Q: What does HSE06, on the structure from r2SCANh give for ilmenite-type zinc metastannate?
A: The electronic permittivity in HSE06 is 3.96.

Q: What does HSE06, on the structure from r2SCANh give for PbGa2O5 (Cmcm)?
A: The electronic permittivity in HSE06 is 4.18.

Q: What does HSE06, on the structure from r2SCAN give for SrZr$_2$O$_5$ (No. 63)?
A: The electronic permittivity in HSE06 is 3.72.